DFT results

[r²SCAN] InGaZnO4:Y (R3m, 11.1% substitution on the Zn site, [Y] = 1.4×10²¹ cm⁻³), Ga and Zn on separate crystal planes, periodically arranged neutral dopants, cell fixed to the undoped r2SCAN one, spin-orbit interaction omitted (remark: the same calculation in HSE06 missed its lab check): optical effective mass along the c axis (undoped host, rigid bands, same electron concentration) = 0.519 m₀, Drude effective mass transverse to the c axis of the dopant-free host with the same number of electrons in rigid bands = 0.444 m₀
[LAK on r²SCAN+rVV10 geometries] 2H-stacked MoSe2 (P63/mmc) in which phosphorus substitutes for 1% of the selenium atoms (impurity density 3.2×10²⁰ cm⁻³), bulk layered structure, periodically repeated neutral impurities, r2SCAN+rVV10 lattice of the pure host, spin-orbit coupling not included (remark: the same calculation in HSE06 missed its lab check): optical effective mass along c of the undoped host in the rigid-band approximation at the same hole concentration = 1.14 m₀, optical mass m*_opt normal to c (undoped host, rigid bands, same hole concentration) = 0.869 m₀
[r²SCAN] O-substituted InN (P63mc, N-site dopant fraction 1.39%, dopant density 4.5×10²⁰ cm⁻³), periodic charge-neutral doping, pristine r2SCAN lattice constants, SOC not included (remark: the same calculation in HSE06 missed its lab check): optical effective mass along the c axis (undoped host, rigid bands, same electron concentration) = 0.314 m₀, Drude effective mass transverse to the c axis of the dopant-free host with the same number of electrons in rigid bands = 0.344 m₀
[TASK on r²SCAN geometries] ZnO:V (P63mc, [V] = 2.6×10²¹ cm⁻³, 6.25% of Zn sites), periodic charge-neutral doping, pristine r2SCAN lattice constants, SOC not included (remark: the same calculation in HSE06 missed its lab check; dopant states pin the Fermi level, so the carrier count is an estimate): optical effective mass along the c axis (undoped host, rigid bands, same electron concentration) = 0.505 m₀, Drude effective mass transverse to the c axis of the dopant-free host with the same number of electrons in rigid bands = 0.526 m₀
[HSE06 on r²SCAN geometries] hydrogen-doped GeO2 in the rutile (P42/mnm) structure (H on 3.12% of O sites, 2.2×10²¹ H atoms per cm³), periodic charge-neutral doping, pristine r2SCAN lattice constants, SOC not included (remark: this method missed its lab check; dopant states pin the Fermi level, so the carrier count is an estimate): optical effective mass along the c axis (undoped host, rigid bands, same electron concentration) = 0.355 m₀, Drude effective mass transverse to the c axis of the dopant-free host with the same number of electrons in rigid bands = 0.450 m₀